* KCu6O8 (space group I4/mmm): DFT (r2SCAN) mass per unit volume 4.08 g/cm^3, ΔE vs. competing phases 134 meV atom⁻¹, atomisation energy per atom 3.82 eV/atom, electronic density of states at the Fermi level N(E_F) 0.58 per eV per atom
* Zr2WO4(PO4)2 (space group Pbcn): DFT (r2SCAN) mass per unit volume 3.83 g/cm^3, ΔE vs. competing phases 5 meV atom⁻¹, atomisation energy per atom 6.44 eV/atom
* Ga₂Zr₃LiN (space group Fd3̄m, no. 227): DFT (r2SCAN) mass per unit volume 6.37 g/cm^3, ΔE vs. competing phases 67 meV atom⁻¹, atomisation energy per atom 5.07 eV/atom, electronic density of states at the Fermi level N(E_F) 0.63 per eV per atom
* W₈TiSi (space group Cmmm, no. 65): DFT (r2SCAN) mass per unit volume 16.54 g/cm^3, ΔE vs. competing phases 180 meV atom⁻¹, atomisation energy per atom 7.30 eV/atom, electronic density of states at the Fermi level N(E_F) 0.82 per eV per atom
* Pt3Ge (space group Imma): DFT (r2SCAN) mass per unit volume 17.79 g/cm^3, ΔE vs. competing phases 9 meV atom⁻¹, atomisation energy per atom 5.54 eV/atom, electronic density of states at the Fermi level N(E_F) 0.19 per eV per atom
* Ti₂ZrO₆ (space group Pnma, no. 62): DFT (r2SCAN) mass per unit volume 4.94 g/cm^3, ΔE vs. competing phases 2 meV atom⁻¹, atomisation energy per atom 7.03 eV/atom; vs measured: Ti2ZrO6 (srilankite, Pbcn): density = 4.77 g/cm³
* Tl₂Hf₃C₂ (space group P3̄m1, no. 164): DFT (r2SCAN) mass per unit volume 12.97 g/cm^3, atomisation energy per atom 6.18 eV/atom, electronic density of states at the Fermi level N(E_F) 0.308 per eV per atom
* BiYBa₂O₆ (space group R3̄, no. 148): DFT-PBEsol mass per unit volume 7.11 g/cm^3, ΔE vs. competing phases -77 meV atom⁻¹